Calculated properties

| compound | case | functional | remark | ¹³⁹La Fermi contact hyperfine coupling [MHz] | b(¹³⁹La) (A∥ = a_iso + 2b) [MHz] |
|---|---|---|---|---|---|
| hexagonal lanthana | Sb substitutional on La (Sb_La), charge -1, spin 1/2, about Cs symmetry, nucleus: La with 7 O at 2.33 to 2.79 Å, 3.93 Å from the atom with the most spin | hybrid DFT (HSE06) | this charge is never the stable one; the isotropic part lacks core polarization | 7.27 | 1.73 |
| baddeleyite-type hafnia | N–La defect pair (N_O–La_Hf), charge -1, spin 1/2, on the O site with 4 Hf at a mean 2.20 Å, about C1 symmetry, nucleus: La with 6 O at 2.23 to 2.44 Å and 1 N at 2.42 Å, part of the defect, 2.42 Å from the atom with the most spin | hybrid DFT (HSE06) | this charge is never the stable one; the isotropic part lacks core polarization | 165 | 73.0 |